Simulation summary

compound & case & method & remark & result \\
\hline
two-atom system of uncharged Kr and Sn in free space & lowest electronic state found, relative to the separate atoms & scalar-relativistic CCSD(T) & not checked against measurements & potential energy of interaction with the atoms 0.9 Å apart 344.6 eV; potential energy of interaction with the atoms 1 Å apart 219.9 eV; potential energy of interaction with the atoms 1.1 Å apart 145.4 eV; potential energy of interaction with the atoms 1.2 Å apart 98.82 eV; potential energy of interaction with the atoms 1.3 Å apart 68.30 eV; potential energy of interaction with the atoms 1.4 Å apart 47.58 eV \\
two-atom system of uncharged Ar and Ti in free space & lowest electronic state found, relative to the separate atoms & scalar-relativistic CCSD(T) & not checked against measurements & potential energy of interaction with the atoms 0.2 Å apart 7685.8 eV; potential energy of interaction with the atoms 0.25 Å apart 4938.8 eV; potential energy of interaction with the atoms 0.3 Å apart 3255.8 eV; potential energy of interaction with the atoms 0.35 Å apart 2227.0 eV; potential energy of interaction with the atoms 0.4 Å apart 1582.4 eV; potential energy of interaction with the atoms 0.45 Å apart 1153.2 eV \\
isolated Kr⁰–Kr⁰ atom pair & lowest electronic state found, relative to the separate atoms & scalar-relativistic r2SCAN & this method missed its lab check on noble gases' repulsion below 80 eV & potential energy of interaction with the atoms 0.7 Å apart 659.9 eV; potential energy of interaction with the atoms 0.8 Å apart 410.8 eV; potential energy of interaction with the atoms 0.9 Å apart 271.3 eV; potential energy of interaction with the atoms 1 Å apart 185.4 eV; potential energy of interaction with the atoms 1.1 Å apart 128.5 eV; potential energy of interaction with the atoms 1.2 Å apart 90.43 eV \\
two-atom system of uncharged Sn and Ta in free space & lowest electronic state found, relative to the separate atoms & scalar-relativistic LDA & not checked against measurements; lacks spin-orbit coupling, which matters here & potential energy of interaction with the atoms 1.1 Å apart 176.2 eV; potential energy of interaction with the atoms 1.2 Å apart 114.8 eV; potential energy of interaction with the atoms 1.3 Å apart 74.66 eV; potential energy of interaction with the atoms 1.4 Å apart 48.44 eV; potential energy of interaction with the atoms 1.5 Å apart 31.21 eV; potential energy of interaction with the atoms 1.6 Å apart 19.73 eV \\
two-atom system of uncharged Na and Os in free space & lowest electronic state found, relative to the separate atoms & scalar-relativistic MP2 & not checked against measurements & potential energy of interaction with the atoms 0.45 Å apart 1687.7 eV; potential energy of interaction with the atoms 0.5 Å apart 1226.2 eV; potential energy of interaction with the atoms 0.6 Å apart 668.2 eV; potential energy of interaction with the atoms 0.7 Å apart 387.4 eV; potential energy of interaction with the atoms 0.8 Å apart 239.5 eV \\
an isolated pair of neutral Si and Te atoms & lowest electronic state found, relative to the separate atoms & scalar-relativistic PBE0 & not checked against measurements & potential energy of interaction with the atoms 0.25 Å apart 7757.3 eV; potential energy of interaction with the atoms 0.3 Å apart 5175.0 eV; potential energy of interaction with the atoms 0.35 Å apart 3583.6 eV; potential energy of interaction with the atoms 0.4 Å apart 2525.3 eV; potential energy of interaction with the atoms 0.45 Å apart 1827.1 eV; potential energy of interaction with the atoms 0.5 Å apart 1358.4 eV \\
two-atom system of uncharged Al and Ca in free space & lowest electronic state found, relative to the separate atoms & scalar-relativistic PBE0 & not checked against measurements & potential energy of interaction with the atoms 0.15 Å apart 9318.5 eV; potential energy of interaction with the atoms 0.2 Å apart 5354.9 eV; potential energy of interaction with the atoms 0.25 Å apart 3366.2 eV; potential energy of interaction with the atoms 0.3 Å apart 2288.4 eV; potential energy of interaction with the atoms 0.35 Å apart 1652.2 eV; potential energy of interaction with the atoms 0.4 Å apart 1183.0 eV \\
an isolated pair of neutral C and As atoms & lowest electronic state found, relative to the separate atoms & scalar-relativistic Hartree-Fock & not checked against measurements & potential energy of interaction with the atoms 1.5 Å apart -0.763 eV \\
two-atom system of uncharged Sr and Cs in free space & lowest electronic state found, relative to the separate atoms & scalar-relativistic CCSD(T) & not checked against measurements & potential energy of interaction with the atoms 2.8 Å apart 2.145 eV; potential energy of interaction with the atoms 3 Å apart 1.569 eV; potential energy of interaction with the atoms 3.25 Å apart 1.042 eV; potential energy of interaction with the atoms 3.5 Å apart 0.612 eV; potential energy of interaction with the atoms 3.75 Å apart 0.313 eV; potential energy of interaction with the atoms 4 Å apart 0.119 eV \\
two-atom system of uncharged Mg and As in free space & lowest electronic state found, relative to the separate atoms & scalar-relativistic MP2 & not checked against measurements; less sure, as one determinant describes the pair poorly & potential energy of interaction with the atoms 0.2 Å apart 7592.7 eV; potential energy of interaction with the atoms 2.2 Å apart 0.242 eV \\
an isolated pair of neutral Ne and Nb atoms & lowest electronic state found, relative to the separate atoms & scalar-relativistic LDA & not checked against measurements & potential energy of interaction with the atoms 0.5 Å apart 837.2 eV; potential energy of interaction with the atoms 0.6 Å apart 467.4 eV; potential energy of interaction with the atoms 0.7 Å apart 265.0 eV; potential energy of interaction with the atoms 0.8 Å apart 157.7 eV; potential energy of interaction with the atoms 0.9 Å apart 99.12 eV; potential energy of interaction with the atoms 1 Å apart 64.44 eV \\
an isolated pair of neutral Ne and Sr atoms & lowest electronic state found, relative to the separate atoms & scalar-relativistic MP2 & not checked against measurements & potential energy of interaction with the atoms 1.8 Å apart 3.294 eV; potential energy of interaction with the atoms 2 Å apart 1.570 eV; potential energy of interaction with the atoms 2.2 Å apart 0.821 eV; potential energy of interaction with the atoms 2.4 Å apart 0.488 eV; potential energy of interaction with the atoms 2.6 Å apart 0.325 eV; potential energy of interaction with the atoms 2.8 Å apart 0.229 eV \\
an isolated pair of neutral N and Ba atoms & lowest electronic state found, relative to the separate atoms & scalar-relativistic r2SCAN & not checked against measurements & potential energy of interaction with the atoms 0.2 Å apart 7168.2 eV; potential energy of interaction with the atoms 0.25 Å apart 4416.6 eV; potential energy of interaction with the atoms 0.3 Å apart 2913.8 eV; potential energy of interaction with the atoms 0.35 Å apart 2030.0 eV; potential energy of interaction with the atoms 0.4 Å apart 1459.0 eV; potential energy of interaction with the atoms 0.45 Å apart 1062.3 eV \\
two-atom system of uncharged Kr and Pd in free space & lowest electronic state found, relative to the separate atoms & scalar-relativistic r2SCAN & not checked against measurements & potential energy of interaction with the atoms 2.2 Å apart 0.049 eV; potential energy of interaction with the atoms 2.4 Å apart -0.283 eV \\
two-atom system of uncharged Cl and Te in free space & lowest electronic state found, relative to the separate atoms & scalar-relativistic r2SCAN & not checked against measurements & potential energy of interaction with the atoms 1.2 Å apart 71.11 eV; potential energy of interaction with the atoms 1.3 Å apart 46.98 eV; potential energy of interaction with the atoms 1.4 Å apart 30.09 eV; potential energy of interaction with the atoms 1.5 Å apart 18.48 eV; potential energy of interaction with the atoms 1.6 Å apart 10.62 eV; potential energy of interaction with the atoms 1.8 Å apart 1.976 eV \\
an isolated pair of neutral K and Rh atoms & lowest electronic state found, relative to the separate atoms & scalar-relativistic Hartree-Fock & not checked against measurements & potential energy of interaction with the atoms 1.2 Å apart 49.91 eV; potential energy of interaction with the atoms 1.3 Å apart 33.17 eV; potential energy of interaction with the atoms 1.4 Å apart 22.15 eV; potential energy of interaction with the atoms 1.5 Å apart 14.93 eV; potential energy of interaction with the atoms 1.6 Å apart 10.30 eV; potential energy of interaction with the atoms 1.8 Å apart 5.525 eV \\